First-principles data

We ran HSE06+D3(BJ) on TiTeHBr (R3m) and found that its E_form is -0.95 eV atom⁻¹. When FeNiPt8 (P2/m) is calculated with r²SCAN, the electronic density of states near the Fermi level (within about 0.4 eV) is 0.951 states/eV per atom, the spin polarization ratio near the Fermi energy is -10.08 %, the Voigt–Reuss–Hill shear modulus is 75.48 GPa, the polycrystalline Young's modulus (Hill) is 205.7 GPa, the highest zone-center phonon frequency of the computed cell is 279.2 cm⁻¹ and the largest atomic spin magnetic moment is 3.408 Bohr magnetons. We ran GGA-PBEsol on Ag2PtF6 (R-3) (+0.75% shear strain between [1-100] and [0001]) and found that its strain energy Es is 0.016 meV/atom and its shear stress τ is 0.048 GPa. When Ga₃InAs₃N (Pm) (uniaxial strain ε = +1.2% along [001]) is calculated with GGA-PBEsol, the strain energy Es is 1.060 meV/atom and the uniaxial stress σ (positive in tension) is 1.381 GPa. We ran OFR2 on Ru3CuAl4 (Pmmm) and found that its mean atomic volume is 13.1 Å3/atom. We ran MS2 on intermetallic PtRhAl₂ (Fm3̄m) and found that its electronic density of states near the Fermi level (within about 0.2 eV) is 0.651 states/eV per atom and its mean Fermi velocity ⟨vF⟩ is 4.717 10⁵ m/s. When intermetallic IrRh₂Al₃ (Cmmm) is calculated with PET-OMat-S (machine-learned potential), the bulk elastic modulus is 201 GPa. When MgLu₂SnO₆ (magnesium lutetium tin oxide) (R3̄) is calculated with r²SCAN, the lowest zone-centre optic mode frequency (negative when imaginary) is 120.3 cm⁻¹, the mean electronic dielectric constant ε∞ is 3.759, the n_avg (long-wavelength limit, mean over directions) is 1.939 and the refractive index difference ne − no is -0.011.